Simulation summary

BiI3 (P-31m), holes by HSE06 + spin-orbit coupling -> Seebeck coefficient at 900 K and a carrier concentration of 1e+18 cm⁻³ 760 μV/K, Seebeck coefficient at 900 K and a carrier concentration of 1e+19 cm⁻³ 562 μV/K, Seebeck coefficient at 900 K and a carrier concentration of 1e+20 cm⁻³ 365 μV/K, Seebeck coefficient at 900 K and a carrier concentration of 1e+21 cm⁻³ 178 μV/K